{"compound": "(NH4)2CuBr3", "space_group": "Pnma, no. 62", "method": "r²SCAN+rVV10", "computed band gap [eV]": 2.17}
{"compound": "LiMg2CoO4", "space_group": "Cmmm, no. 65", "method": "r²SCAN+rVV10", "computed band gap [eV]": 1.78}
{"compound": "NaTlB2S6", "space_group": "P1, no. 1", "method": "DD-r²SCANH with spin-orbit coupling", "computed band gap [eV]": 3.12}
{"compound": "BaPbAlNbO6", "space_group": "F-43m, no. 216", "method": "HSE06", "computed band gap [eV]": 4.19}